1. copper (Cu) [Fm-3m], Mo-Cl complex formed by replacing two Cu atoms with one Mo and one Cl, 108-site supercell, pair separation 2.44 Å, lattice-site separation 2.53 Å, 4 common host neighbors: r²SCAN (remark: this method missed its lab check on indium's pairs in Cu and Ag) binding energy (positive if they attract) 0.077 eV
2. α-quartz silicon dioxide, pair made of a C dopant on a Si site and the O vacancy (CSi–VO), global-minimum configuration found for each charge state: r²SCAN (remark: depends on the cell's size; not checked against measurements) relaxation volume (charge -2, Fermi level at the valence band top) -5.5 Å³, relaxation volume (charge -2, Fermi level at the conduction band bottom) -35.3 Å³, slope of the formation energy with tensile biaxial strain in the (001) plane (charge -2, Fermi level at the valence band top) -8 meV/%, slope of the formation energy with tensile strain under uniaxial stress along [100] (charge -2, Fermi level at the valence band top, minimum over orientations) -53 meV/%, slope of the formation energy with tensile strain under uniaxial stress along [100] (charge -2, Fermi level at the valence band top, maximum over orientations) 49 meV/%
3. wz-GaN:Mg,Ge with 16.7% Mg and 16.7% Ge as percentages of all cation sites, stress-free, Ga32Mg8Ge8N48 SQS supercell, one configuration: HSE06 (remark: not checked against measurements) longitudinal sound speed along c at open circuit 8.04 km/s
4. isolated neutral F–Sb diatomic system, head-on impact, CM-frame energies, lowest electronic state obtained: scalar-relativistic CCSD(T) (remark: not checked against measurements) distance of closest approach (at 1 eV) 1.486 Å, distance of closest approach (at 3 eV) 1.436 Å, distance of closest approach (at 10 eV) 1.323 Å, distance of closest approach (at 30 eV) 1.164 Å, distance of closest approach (at 100 eV) 0.943 Å, distance of closest approach (at 300 eV) 0.705 Å
5. one Cr atom on free-standing graphene with a six-atom hole (one ring) whose 6 rim atoms each carry one F: RPBE on r2SCAN+rVV10 geometries (remark: the same calculation in r2SCAN+rVV10 missed its lab check; a lower state that displaces an atom of the sheet isn't counted) binding energy (at its deepest site, against the free atom, positive if bound) 0.04 eV, energy relative to an adatom on the pristine sheet (at its deepest site) -0.08 eV
6. 180° domain wall on (100) in ferroelectric orthorhombic Pca2_1 HfO2 with N substituted for O at the wall, tetragonal mode preserved across the wall, polar layers in registry, charge state -1, defect at (0.25, 0.75, 0.25) in the nonpolar parent cell, 3-fold coordinated O site, one defect per 51 Å² of wall, wall motion with O remaining inside its cation tetrahedron: r2SCAN+rVV10 (remark: not checked against measurements; depends on the cell's width) barrier for the same area of wall without the defect 0.308 eV
7. amorphous ternary oxide containing indium and gallium in a mole ratio of 1 to 1, O atom (bonded to 1 In and 2 Ga at 1.82 to 2.16 Å) (the higher in coupling of 2 such), quenched, defect-free, sample ID 1: LAK on r2SCAN geometries (remark: such values missed their lab check; a learned potential made the glass) quadrupole coupling C_Q of ¹⁷O 5.25 MHz
8. copper dialuminide (CuAl2) [I4/mcm], Ni diffusing by the vacancy mechanism, substitutional on the Al site, paired with V_Al: PBEsol on r2SCAN geometries (remark: not checked against measurements; activation energies built on it missed their lab check) migration barrier (within the (001) plane) 0.92 eV, upper bound on the migration barrier (in all three dimensions) 0.92 eV, top of the highest hop in which the guest moves (above the lowest guest-vacancy pair) 0.92 eV
9. amorphous InGaZnO4, In atom (neighbours O at 2.08, 2.14, 2.21, 2.26 and 2.28 Å; H at 1.89 Å; nearest metal Zn at 3.02 Å; 1.89 Å from the defect) at an O vacancy holding two H (charge 0; as two H on metals; the missing O was bonded to 3 In and 1 Zn; nearest metals Zn at 1.9 Å, In at 2.2 Å, In at 2.2 Å, In at 2.3 Å and Zn at 3.0 Å): LAK on r2SCAN geometries (remark: such values missed their lab check, which had only other elements; a learned potential made the glass) quadrupole coupling C_Q of ¹¹⁵In 216 MHz, field-gradient asymmetry η 0.08
10. gaseous Ti(OiPr)3, name: triisopropoxotitanium: binary-encounter-Bethe (BEB) theory on Hartree-Fock orbitals with an ωB97M-V threshold (remark: not checked against measurements; Hartree-Fock's electronic state may differ from DFT's) electron-impact ionization rate coefficient (Maxwellian electrons, kT = 2 eV) 5.5e-16 m³/s, electron-impact ionization rate coefficient (Maxwellian electrons, kT = 3 eV) 4.5e-15 m³/s, electron-impact ionization rate coefficient (Maxwellian electrons, kT = 5 eV) 3.2e-14 m³/s, electron-impact ionization rate coefficient (Maxwellian electrons, kT = 10 eV) 1.9e-13 m³/s
11. reaction N(CH3)2* + O* → CH3NCH2* + OH* on the Mo(110) surface: harmonic transition-state theory on r2SCAN+rVV10//rev-vdW-DF2 (remark: the same calculation in rev-vdW-DF2 missed its lab check on barriers; a lower path, on which other bonds change too, may exist) log10 of the forward rate constant in s⁻¹ (200 °C, per site at unit coverages) -1.1, log10 of the forward rate constant in s⁻¹ (300 °C, per site at unit coverages) 1.3, log10 of the forward rate constant in s⁻¹ (400 °C, per site at unit coverages) 2.9, log10 of the backward rate constant in s⁻¹ (300 °C, per site at unit coverages) 3.5
12. 4H-silicon carbide, C self-interstitial (C_i), 4H polytype, charge -1, spin 1/2, about Cs symmetry, nucleus: Si with 4 C at 1.78 to 1.90 Å, 1.78 Å from the atom with the most spin, the higher in isotropic coupling's size of 2 such: PBEsol on HSE06 geometries net spin on the atom (in its Voronoi cell) 0.020 electrons
13. wurtzite Al0.67Sc0.33N with Lu on 2.08% of the cation sites, stress-free, one quasi-random Al31Sc16LuN48 cell: LDA (remark: the same calculation in r2SCAN+rVV10 missed its lab check) optical permittivity perpendicular to c 5.43, optical permittivity along c 5.72
14. SiO2/Si0.5Ge0.5(001) strained to Si, Si atom (bonded to 2 O at 1.65 Å, 1 Si at 2.30 Å and 1 Ge at 2.39 Å; 0.6 Å into the amorphous SiO2 from the interface) in a stack: PBEsol ΔSCF on HSE06 geometries (remark: atoms' shifts narrowly missed their lab check; one small model of the interface; the alloy is an ordered stand-in; the frozen core made Si's shifts 12% too large in test molecules; includes this model's interface dipole) core-level Si 2p binding-energy shift (relative to the mean line inside the Si0.5Ge0.5) 1.59 eV, initial-state part of the Si 2p shift (relative to the mean line inside the Si0.5Ge0.5) 0.84 eV, final-state (screening) part of the Si 2p shift (relative to the mean line inside the Si0.5Ge0.5) 0.75 eV
15. zinc telluride (ZnTe) [F-43m], (111) CTB, rotation twin, n = 2×10²⁰ cm⁻³: HSE06 on r2SCAN geometries (remark: not checked against measurements; the cell has little or no gap) fault energy 10.0 mJ/m²
16. amorphous multicomponent oxide with In, Ga and Zn cations in a mole ratio of 2:3:1, O atom (bonded to 3 Ga; 2.87 Å from the defect) at an O vacancy (charge +2; the missing O was bonded to 1 In, 2 Ga and 1 Zn; nearest metals Ga at 1.9 Å, Ga at 2.2 Å, Zn at 2.3 Å, In at 2.7 Å and Ga at 3.0 Å): LAK on r2SCAN geometries (remark: such values missed their lab check; a learned potential made the glass) quadrupole coupling C_Q of ¹⁷O 5.36 MHz